Computed values

## gas-phase elimination of an atomic fluorine anion from MoO2FCl⁻ to leave MoO2Cl
ωB97M-V//ωB97X-D3(BJ) results
remark: not checked against measurements
dissociation energy D_0: 4.64 eV

## gas-phase dissociation SiCl2(py)⁻ → SiCl2⁻ + pyridine, py: pyridine
ωB97M-V//ωB97X-D3(BJ) results
remark: not checked against measurements
dissociation energy D_0: 1.15 eV

## the gas-phase dissociation HfCp2Me⁻ → HfCpMe⁻ + Cp
ωB97M-V//ωB97X-D3(BJ) results
remark: not checked against measurements; more diffuse functions might bind the anion more
dissociation energy D_0: 4.42 eV

## the gas-phase dissociation LaH(vinyl)2⁻ → La(vinyl)2⁻ + H
ωB97M-V//ωB97X-D3(BJ) results
remark: not checked against measurements
dissociation energy D_0: 2.89 eV

## gas-phase dissociation Mo(CO)3(PMe3)⁺ → Mo(CO)2(PMe3)⁺ + CO
ωB97M-V//ωB97X-D3(BJ) results
remark: not checked against measurements; far from the other functionals
dissociation energy D_0: 1.34 eV

## unimolecular decomposition of the free ReCl2 cation to Cl + ReCl⁺
ωB97M-V//ωB97X-D3(BJ) results
remark: not checked against measurements
dissociation energy D_0: 3.51 eV

## the gas-phase dissociation Mo(NtBu)2Cl2⁺ → Mo(NtBu)2Cl + Cl⁺
ωB97M-V//ωB97X-D3(BJ) results
remark: not checked against measurements
dissociation energy D_0: 8.87 eV

## gas-phase elimination of an atomic bromine anion from BBr2(SH)⁻ to leave BBr(SH)
ωB97M-V//ωB97X-D3(BJ) results
remark: not checked against measurements
dissociation energy D_0: 1.44 eV

## unimolecular decomposition of the free TaOCl3 cation to Cl + TaOCl2⁺
ωB97M-V//ωB97X-D3(BJ) results
remark: not checked against measurements
dissociation energy D_0: 2.20 eV

## gas-phase dissociation Si(nPr)Cl3⁻ → SiCl3 + nPr⁻
ωB97M-V//ωB97X-D3(BJ) results
remark: not checked against measurements
dissociation energy D_0: 4.28 eV

## removal of one neutral NH2 fragment from the free Nb(NH2)3⁻ ion to leave Nb(NH2)2⁻
ωB97M-V//ωB97X-D3(BJ) results
remark: not checked against measurements; a ground state's spin is unsure
dissociation energy D_0: 3.59 eV

## the gas-phase dissociation SnMe(OMe)3⁺ → Sn(OMe)3 + CH3⁺
ωB97M-V//ωB97X-D3(BJ) results
remark: not checked against measurements
dissociation energy D_0: 3.67 eV

## gas-phase elimination of the OAc⁻ anion from TiCl3(OAc)⁻ to leave TiCl3
ωB97M-V//ωB97X-D3(BJ) results
remark: not checked against measurements
dissociation energy D_0: 3.57 eV

## the gas-phase dissociation RhF4⁻ → RhF3⁻ + F
ωB97M-V//ωB97X-D3(BJ) results
remark: not checked against measurements; a ground state's spin is unsure
dissociation energy D_0: 3.93 eV

## gas-phase dissociation RhCp(CO)(PF3)⁻ → Rh(CO)(PF3) + Cp⁻
ωB97M-V//ωB97X-D3(BJ) results
remark: not checked against measurements
dissociation energy D_0: 2.71 eV

## unimolecular decomposition of the free InF2Br cation to Br + InF2⁺
ωB97M-V//ωB97X-D3(BJ) results
remark: not checked against measurements
dissociation energy D_0: 1.10 eV

## removal of one neutral NH3 fragment from the free NiCl2(NH3)⁻ ion to leave NiCl2⁻
ωB97M-V//ωB97X-D3(BJ) results
remark: not checked against measurements
dissociation energy D_0: 0.16 eV

## the gas-phase dissociation H2CS⁻ → CH2 + S⁻
ωB97M-V//ωB97X-D3(BJ) results
remark: not checked against measurements
dissociation energy D_0: 4.05 eV

## gas-phase dissociation ZnCl(NMe2)⁻ → Zn(NMe2)⁻ + Cl
ωB97M-V//ωB97X-D3(BJ) results
remark: not checked against measurements
dissociation energy D_0: 3.77 eV

## gas-phase dissociation nOctSH⁻ (in loosely held pieces) → CH3CH2CH2CH2CH2CH2CH2CH2 + SH⁻, parent molecule: 1-octanethiol
ωB97M-V//ωB97X-D3(BJ) results
remark: not checked against measurements; the ion is at best metastable
dissociation energy D_0: 0.40 eV

## gas-phase dissociation HfCl(OMe)3⁺ → Hf(OMe)3 + Cl⁺
ωB97M-V//ωB97X-D3(BJ) results
remark: not checked against measurements
dissociation energy D_0: 8.86 eV

## gas-phase dissociation Si(CH2Ph)(OMe)3⁺ → Si(OMe)3⁺ + CH2Ph
ωB97M-V//ωB97X-D3(BJ) results
remark: not checked against measurements
dissociation energy D_0: 1.72 eV

## gas-phase dissociation CF3OCF=CF2⁺ → CF3O⁺ (much stretched) + C2F3, parent molecule: perfluoro(methyl vinyl ether)
ωB97M-V//ωB97X-D3(BJ) results
remark: not checked against measurements; DFT may falsely share the charge between the ion's pieces
dissociation energy D_0: 8.18 eV

## the gas-phase dissociation W(vinyl)Cl5⁺ (rearranged) → W(vinyl)Cl4⁺ + Cl
ωB97M-V//ωB97X-D3(BJ) results
remark: not checked against measurements
dissociation energy D_0: 2.78 eV